Computed values

r2SCAN+rVV10 run on NiIr3Co4 [C222] finished: DOS within ~0.2 eV of E_F = 0.923 states/eV per atom, spin polarisation of the electronic states near the Fermi level = -28.24 %, largest local spin magnetic moment μ_spin = 2.059 μB
WC run on HfVW [P3m1], on the lattice of TiVW finished: DOS within ~0.2 eV of E_F = 1.110 states/eV per atom, mean Fermi velocity ⟨v_F⟩ = 3.316 10⁵ m/s
HISS run on Ta2SiC [Immm] finished: DOS within ~0.2 eV of E_F = 0.182 states/eV per atom, mean Fermi velocity ⟨v_F⟩ = 7.134 10⁵ m/s
LAK run on TaMn [Pm-3m] finished: DOS within ~0.2 eV of E_F = 0.190 states/eV per atom, mean Fermi velocity ⟨v_F⟩ = 6.694 10⁵ m/s
PBEsol run on NbRu2 [P63/mmc], cell parameters taken from MoRu2 finished: DOS within ~0.2 eV of E_F = 0.971 states/eV per atom, direction-averaged Drude plasma frequency = 6.262 eV, intraband plasma energy for polarisation parallel to the basal plane = 6.604 eV, Drude plasma frequency for light polarized along c = 5.516 eV, mean ρ_0 × λ over crystal directions = 6.371 10⁻¹⁶ Ω m², in-plane ρ_0 × λ (⊥ c) = 5.655 10⁻¹⁶ Ω m²
r2SCAN+SOC run on Sr2Au2ZnSi5 [Amm2], +1% [100] uniaxial strain, lateral dimensions fixed finished: DOS within ~0.2 eV of E_F = 0.345 states/eV per atom, E_strained − E_unstrained = 0.634 meV atom⁻¹, uniaxial normal stress (compression negative) = 1.096 GPa
LDA run on ScCuSi [P63/mmc], biaxial ε_∥ = -1.6%, (0001) plane finished: DOS within ~0.2 eV of E_F = 0.469 states/eV per atom, E_strained − E_unstrained = 7.004 meV atom⁻¹, half-trace of the in-plane stress tensor (compression negative) = -4.607 GPa
PBEsol run on TiV2Ga3 [Cmmm], +1.2% uniaxial strain along [010] finished: DOS within ~0.2 eV of E_F = 0.527 states/eV per atom, E_strained − E_unstrained = 0.545 meV atom⁻¹, uniaxial normal stress (compression negative) = 1.193 GPa
HISS run on Ti2ZrC3 [Immm], cell parameters taken from Ti2VC3 finished: DOS within ~0.2 eV of E_F = 0.086 states/eV per atom
WC run on WRuAl [P3112] finished: DOS within ~0.2 eV of E_F = 0.640 states/eV per atom
r2SCAN run on ScIrNiIn [F-43m] finished: DOS within ~0.2 eV of E_F = 0.588 states/eV per atom, mean Fermi velocity ⟨v_F⟩ = 4.818 10⁵ m/s, direction-averaged Drude plasma frequency = 5.270 eV, mean ρ_0 × λ over crystal directions = 10.06 10⁻¹⁶ Ω m²
HSE06 run on MgZrNi4 [F-43m] finished: DOS within ~0.2 eV of E_F = 0.420 states/eV per atom, shear modulus (VRH average) = 70.04 GPa, Young's modulus (Voigt–Reuss–Hill average) = 183.6 GPa, elastic modulus C11 = 230.8 GPa, elastic modulus C12 = 127.3 GPa, elastic modulus C44 = 85.79 GPa
r2SCAN run on CaCdAg4 [F-43m] finished: DOS within ~0.2 eV of E_F = 0.466 states/eV per atom, direction-averaged Drude plasma frequency = 5.894 eV, mean ρ_0 × λ over crystal directions = 11.75 10⁻¹⁶ Ω m²
HSE06 run on AgGa2Ge [P4/mmm], on the lattice of MgGa2Ge (remark: doubtful: the k-mesh, or the interpolation on it, may be too coarse) finished: DOS within ~0.2 eV of E_F = 0.305 states/eV per atom, mean Fermi velocity ⟨v_F⟩ = 11.53 10⁵ m/s
revTPSS run on TaFeNiAl [F-43m], cell parameters taken from TaFeIrAl finished: DOS within ~0.2 eV of E_F = 0.469 states/eV per atom, mean Fermi velocity ⟨v_F⟩ = 2.513 10⁵ m/s, spin polarisation of the electronic states near the Fermi level = 26.09 %, largest local spin magnetic moment μ_spin = 1.342 μB
r2SCAN+rVV10 run on HfTiO [P3m1], cell parameters taken from HfZrO finished: DOS within ~0.2 eV of E_F = 0.318 states/eV per atom, mean Fermi velocity ⟨v_F⟩ = 4.702 10⁵ m/s
r2SCAN+D3(BJ) run on orthorhombic CuTe, biaxial ε_∥ = +3%, (001) plane finished: DOS within ~0.2 eV of E_F = 0.397 states/eV per atom, mean Fermi velocity ⟨v_F⟩ = 6.486 10⁵ m/s, half-trace of the in-plane stress tensor (compression negative) = 2.147 GPa
PBEsol run on TaWRu3Co3 [P4mm] finished: DOS within ~0.2 eV of E_F = 0.879 states/eV per atom, shear modulus (VRH average) = 157.5 GPa, Young's modulus (Voigt–Reuss–Hill average) = 402.4 GPa, elastic modulus C11 = 442.5 GPa, elastic modulus C12 = 231.9 GPa, elastic modulus C13 = 232.9 GPa
LDA run on NbTiGe [I4/mmm] finished: DOS within ~0.2 eV of E_F = 0.668 states/eV per atom
optB86b-vdW run on InAl2AsBi2 [P3m1] finished: DOS within ~0.2 eV of E_F = 0.105 states/eV per atom
LDA run on HfNi5 [Cmmm], -1.5% biaxial strain in the (100) plane (remark: doubtful: the average over energy may be far from the value at the Fermi level itself, and can even change the other way) finished: DOS within ~0.2 eV of E_F = 1.001 states/eV per atom
HSE06 run on Nb2Co [I4/mcm], biaxial ε_∥ = -3%, (110) plane finished: DOS within ~0.2 eV of E_F = 0.584 states/eV per atom, E_strained − E_unstrained = 19.23 meV atom⁻¹, half-trace of the in-plane stress tensor (compression negative) = -7.417 GPa
SOGGA run on Ta4SbC2As [P-6m2] finished: DOS within ~0.2 eV of E_F = 0.378 states/eV per atom
r2SCAN run on SnCd3SeTe3 [R3m], cell parameters taken from SnGe3SeTe3 finished: DOS within ~0.2 eV of E_F = 0.143 states/eV per atom